Within r2SCAN+rVV10, CsCrSe2(11-20) surface in R-3m (7.7 Å thin film) is found to have a max. atomic spin moment m_s of 3.227 μ_B.
Within DFT-r2SCAN, a neutral Al-on-As antisite defect (next to 4 Ga) in Ga3AlN2As2 in Pm (32-atom cell, chemical potentials of the pure elements) is found to have a defect formation enthalpy ΔH_f of -0.1 eV.
Within DFT-PBEsol, a neutral Ag vacancy (site 4 of 5) in PtAg15 in P-6m2 (cell size N_atoms = 32) is found to have an average outward relaxation of the first-neighbor shell around the defect of -0.019 Å and a greatest distance moved by any host atom of 0.061 Å.
A neutral Ni vacancy (next to 2 Fe, 8 Ni and 2 Pt) in FePt3Ni12 in I4/mmm (cell size N_atoms = 32) was studied in DFT-r2SCAN, where its average outward relaxation of the first-neighbor shell around the defect equals -0.025 Å and its greatest distance moved by any host atom equals 0.072 Å.
Zr at the Ca position in Ca2AgCu3Sn4 in C222 (1 in every 6 substituted) was studied in DFT-r2SCAN (remark: doubtful), where its substitution energy E_sub equals 1.5 eV.
Within r2SCAN+D3(BJ), lithium oxide in Fm-3m is found to have a computed largest energy gap near the Fermi level of 5.722 eV and a computed E_gap (HOMO-LUMO) of 5.722 eV. As measured, it has a band gap of 8.0 eV (single crystal).
LaScP2(10-10) surface in R-3m (11.5 Å thin film) was studied in DFT-r2SCAN, where its average DOS within approximately ±0.2 eV of the Fermi level equals 0.459 states/eV per atom.
Within DFT-HSE06, AuZn in P213 is found to have an average DOS within approximately ±0.4 eV of the Fermi level of 0.212 states/eV per atom.
Within rVV10, Re at the Si position (site 2 of 2) in silicon diselenide in P21/c (1 in every 8 substituted) is found to have a substitution energy E_sub of 2.5 eV.
Within BEEF-vdW, Pd5Zn2Al(1 0 0) surface in I4/mmm (10.0 Å thin film) (remark: doubtful: it includes the strain energy of another functional's geometry) is found to have a surface energy of 1.3 J m⁻².
GeSi3C3Sn in Amm2 was studied in r2SCAN+SOC, where its mean atomic volume equals 14 A^3/atom.
Within DFT-r2SCAN, the (010) surface of Si4C3Ge in Pmc21 (11.3 Å film) is found to have an ionization energy of 5.3 eV.